Pb₂BaI₃Cl₃ [P6̄, #174]; HSE06+D3; enthalpy of formation -1.50 eV atom⁻¹
alpha-PbO2-type MnF₂; r2SCAN+U; enthalpy of formation -2.95 eV atom⁻¹ [lab value: MnF2 (P42/mnm): formation enthalpy = -793 kJ/mol]
YbHF [P4/nmm, #129]; r²SCAN; enthalpy of formation -2.30 eV atom⁻¹
GaGdF₆ [Fm3̄m, #225]; r²SCAN; enthalpy of formation -3.60 eV atom⁻¹
SrGaSn2 [P4/nmm]; r²SCAN; enthalpy of formation -0.35 eV atom⁻¹
VFe₂NiO₆ [C2, #5]; r²SCAN; enthalpy of formation -1.84 eV atom⁻¹
InIrS [P21/c]; r²SCAN; enthalpy of formation -0.32 eV atom⁻¹
SnZrBa₂O₆ [Fm3̄m, #225]; r²SCAN; enthalpy of formation -3.06 eV atom⁻¹
SnFe₂I₈ [C2/m, #12]; r2SCAN+rVV10; enthalpy of formation -0.36 eV atom⁻¹
Y₂CaAs₂Br₂ [R3̄m, #166]; PBE; enthalpy of formation -1.64 eV atom⁻¹
CuNa₂Te₂ [I4/mmm, #139]; r2SCAN+rVV10; enthalpy of formation -0.61 eV atom⁻¹
Fe₂S₃ [R3̄c, #167]; r²SCAN; enthalpy of formation -0.47 eV atom⁻¹
AlZn₃Ca₂ [R3̄m, #166]; PBE; enthalpy of formation -0.30 eV atom⁻¹
Eu₃S₂F₄ [I4/mmm, #139]; r²SCAN; enthalpy of formation -3.41 eV atom⁻¹
EuB3O6 [C2/c]; r²SCAN; enthalpy of formation -2.79 eV atom⁻¹
LuCsSeBr₂ [Pnma, #62]; r2SCAN+rVV10; enthalpy of formation -2.10 eV atom⁻¹
V₂BeO₆ [I4/mmm, #139]; r²SCAN; enthalpy of formation -2.59 eV atom⁻¹
NaBO₂ [Cmc2₁, #36]; r2SCAN+rVV10; enthalpy of formation -2.41 eV atom⁻¹ [lab value: NaBO2 (R-3c): formation enthalpy = -977 kJ/mol (298 K)]
SnK₂As₂ [Ibam, #72]; r²SCAN; enthalpy of formation -0.54 eV atom⁻¹
WCa₂PN₅ [Ima2, #46]; r²SCAN; enthalpy of formation -1.04 eV atom⁻¹
TlTe [I4/mcm, #140]; r2SCAN+rVV10; enthalpy of formation -0.26 eV atom⁻¹
AlInN₂ [Pna2₁, #33]; r²SCAN; enthalpy of formation -0.85 eV atom⁻¹
Cd3BeS4 [Pm]; r2SCANh; enthalpy of formation -0.87 eV atom⁻¹
YCaAs [Pnma, #62], non-spin-polarized; PBE; enthalpy of formation -0.85 eV atom⁻¹